DFT results

1. a-InGaZnO4 (low density, 5.24 g/cc), In atom (with a share of the trapped electrons; neighbours O at 2.13, 2.29 and 2.50 Å; nearest metal Zn at 3.02 Å; 3.78 Å from the defect) at interstitial H (charge -1; as a hydroxyl; nearest metals Zn at 2.5 Å, In at 2.7 Å, In at 2.9 Å, Zn at 3.0 Å and In at 3.4 Å): HSE06 ΔSCF on r2SCAN geometries (remark: not checked against measurements; a learned potential made the glass; the structure isn't a minimum in HSE06; it may ionize in a larger cell; metals trap two of the electrons, and in HSE06 such forms are almost never as stable as charge +1; without the cell's charged background, about 0.2 eV higher per unit of positive charge) In 3d core-level binding energy shift relative to the In average in the defect-free film -1.45 eV
2. bixbyite indium oxide, N(O), charge -1, atom: In with 1 N at 2.14 Å and 5 O at 2.16 to 2.30 Å, 2.1 Å from the defect: HSE06 ΔSCF on r2SCAN geometries (remark: such values missed their lab check, which had only other elements) In 3d binding energy shift with respect to the corresponding site in the pristine bulk -0.74 eV, In 3d BE shift referenced to the mean over In sites in the pristine host -0.73 eV